DFT results

lanthanum-doped HfO2/SiO2 on (001) silicon, model's 6 Hf atoms bonded to seven O in the amorphous HfO2 in a stack / PBEsol on HSE06 geometries (remark: atoms' shifts narrowly missed their lab check; one small model of the interface; the frozen core made Hf's shifts 21% too large in test molecules) / mean initial-state Hf 4f BE shift vs. the mean line inside the a-HfO2 0.10 eV / min ΔE_B(Hf 4f, initial state) relative to the amorphous HfO2 interior mean -0.18 eV / highest initial-state Hf 4f binding energy shift with respect to the average inside the a-HfO2 0.37 eV